First-principles data

Crystal  Symmetry  Case  Method  Remark  Result
beta-AuTi₃  Pm3̄n, no. 223  point defect Ca_Ti, on 1 of 24 sublattice sites  r2SCAN  -  N(E) within ~0.4 eV of E_F 1.091 states/eV per atom
FeTi₂  I4/mmm, no. 139  (110)-oriented surface, 6.3 Å thin film  HSE06  -  theoretical band gap 0.00 eV
ZnCu₂Br₄  I4̄2m, no. 121  -  HSE06  -  theoretical band gap 2.86 eV
KCuTe  P-6m2  neutral Cu vacancy, 24-atom cell  PBEsol  doubtful  net magnetic moment of the simulation cell (spin only) 0.129 μ_B; largest single-site spin moment (m_max) 0.014 μ_B